DFT results

crystal & case & theory & remark & Hf 4f7/2 core ionization energy (relative to the vacuum level of the surface with no adsorbate, calibrated using one experimental peak) [eV] \\
\hline
amorphous HfO2 with 6.7 F per nm² & surface Hf atom (bonded to 5 O and F, and to Cl of the adsorbate; 3.2 Å below the adsorbate-free surface's top heavy atom) beside reacted HCl (split into Cl (on Hf) and H (on O)), coverage 0.84 per nm² & HSE06 ΔSCF on r2SCAN+rVV10 geometries & its lab check passed, but had no case like this; one small patch, and a learned potential made the glass; the surface is metastable, as it has a lower form; its calibration, in a metal, may not carry over; other products may be lower; less sure for a transition metal in a compound & 22.41 \\